DFT results

compound	symmetry	system	method	VBM depth below vacuum [eV]
Ti3SnO8	P2/m	(10-2) surface	DFT-r2SCAN	7.94
AgIn₅Se₈	P-42m, tetragonal	(001) surface plane	r2SCAN+rVV10	5.69
ordered Mg₀.₅Cd₀.₅Po	R3m, rhombohedral	(11-20) surface plane	DFT-r2SCAN	5.33
TiS5	Cmcm	(010) surface	r2SCAN+D4	5.44
ZnInSbTe	R3m, rhombohedral	(11-20) surface plane	r2SCAN+rVV10	5.02
clinoenstatite-type magnesium metagermanate	-	(110) surface plane	DFT-r2SCAN	7.25
Ga₂GeO₅	Pnma, orthorhombic	(010) surface plane	DFT-r2SCAN	8.02
Cs₃Fe₂F₉	P6₃/mmc, hexagonal	(0001) surface plane	r2SCAN+U	7.28
rhombohedral YOF	R-3m	(0001) surface	DFT-r2SCAN	6.73
NiGa2O4	Imma	(001) surface	DFT-r2SCAN	7.71
Al₂TeS₂	I4₁md, tetragonal	(110) surface plane	r2SCAN+rVV10	5.62
chalcopyrite magnesium germanium diphosphide	-	(110) surface plane	DFT-r2SCAN	5.66
alpha-sodium aluminum dioxide	-	(10-14) surface plane	r2SCAN+rVV10	5.44
GeSi₂S₆	C2/c, monoclinic	(11-1) surface plane	DFT-r2SCAN	6.30
Na₂BeSnS₄	I-4, tetragonal	(100) surface plane	DFT-r2SCAN	6.43
BaSrBiInO₆	F-43m, cubic	(110) surface plane	DFT-r2SCAN	5.98